First-principles data

crystal	space group	system	functional	remark	result
cubic MgZn₃Se₄	P4̄3m	substitutional B on the Zn site, ordered phase of the alloy	DD-RSH-CAM	this method missed its lab check	transition level above valence band (+1/-1) 3.20 eV; transition level below conduction band (+1/-1) 0.17 eV
MgZn7Se8	F-43m	point defect Pt_i, alloy with ordered site occupancies	hybrid DFT (HSE06)	a lower state may be missing; spin-orbit coupling matters here, and is left out; less sure for a partly filled d or f shell; a charge may not be stable; the host's gap may be too narrow; this method missed its lab check	transition level above valence band (+2/+1) 0.17 eV; transition level below conduction band (+2/+1) 2.33 eV
stibnite antimony sulfide	-	point defect Ru_i	G0W0 from r2SCAN + r2SCAN+rVV10 relaxation energies	a lower state may be missing; less sure for a partly filled d or f shell; not converged with the cell's size; not checked against measurements	transition level above valence band (+3/+2) 0.53 eV; transition level above valence band (+2/-2) 1.24 eV
zircon-type ZrSiO4	-	point defect Se_O	r2SCAN with HSE06 band edges	an unsure finite-size correction; the host's gap may be too narrow	transition level above valence band (+4/+3) 1.90 eV; transition level below conduction band (+4/+3) 4.54 eV
α-quartz germania	-	N_O-Y_Ge associate, ground-state structure at each charge state q	DFT (r2SCAN)	the pair may not be bound; its two charges lie on unlike sites or axes; not checked against measurements	transition level above valence band (0/-1) 2.67 eV; pressure coefficient of the transition level's height above the valence band (0/-1) 11 meV/GPa; pressure coefficient of the transition level's depth below the conduction band (0/-1) 31 meV/GPa
an extra Rh atom in amorphous Na2Si2O5	-	mean over cells' lowest sites	PBEsol on r2SCAN geometries	not checked against measurements; a learned potential made the glass	transition level above valence band (+1/-1) 2.51 eV
zinc-blende boron nitride	-	Be_B-C_N associate, ground-state structure at each charge state q	hybrid DFT (HSE06)	not checked against measurements	transition level above valence band (0/-1) 1.43 eV; pressure coefficient of the transition level's height above the valence band (0/-1) -1 meV/GPa; pressure coefficient of the transition level's depth below the conduction band (0/-1) 4 meV/GPa
diamond cubic silicon	-	Se_Si-Te_Si associate, spin state with total moment 0 μB for defect charge +2 and 1 μB for defect charge +1	DD-r2SCAN	-	transition level above valence band (+2/+1) 0.69 eV; transition level below conduction band (+2/+1) 0.45 eV
Ge4SeS3	P-1	point defect Ti_Ge, atomically ordered alloy, substitution at the 2i Wyckoff site, 3 neighbouring S atoms, average site–S distance 2.44 Å	hybrid DFT (HSE06)	less sure for a partly filled d or f shell; a charge may not be stable; this method missed its lab check	transition level above valence band (0/-2) 1.48 eV; transition level below conduction band (0/-2) 0.16 eV
an adatom of Cl on free-standing monolayer WS2 (2H) under 4% biaxial tension	-	-	hybrid DFT (HSE06)	a charge is only barely stable; such values missed their lab check	transition level above valence band (+1/0) 0.11 eV; transition level below conduction band (+1/0) 1.26 eV; transition level relative to the vacuum level (+1/0) -5.77 eV
cubic BAs	F-43m	Ni on B's site, net spin 2 μB at charge -1 and 1 μB at charge -2	hybrid DFT (HSE06)	-	transition level above valence band (-1/-2) 1.63 eV; transition level below conduction band (-1/-2) 0.20 eV
CaF2	Fm-3m	Re on Ca's site	r2SCAN with HSE06 band edges	spin-orbit coupling matters here, and is left out; less sure for a partly filled d or f shell; the host's gap may be too narrow	transition level above valence band (+2/+1) 4.42 eV; transition level below conduction band (+2/+1) 5.03 eV; transition level above valence band (+1/0) 6.78 eV; transition level below conduction band (+1/0) 2.67 eV; transition level above valence band (0/-1) 7.20 eV; transition level below conduction band (0/-1) 2.24 eV